{"compound": "Pmmn Cu3Al(001) on Fm-3m BaTe(100)", "method": "r2SCAN+rVV10", "remark": "this method failed a lab check: work of separation", "work of separation W_sep [J/m²]": 0.934}
{"compound": "fcc Ag(100) on top of orthorhombic SrSnO3(010)", "method": "r2SCAN+rVV10", "remark": "this method failed a lab check: work of separation", "work of separation W_sep [J/m²]": 1.28}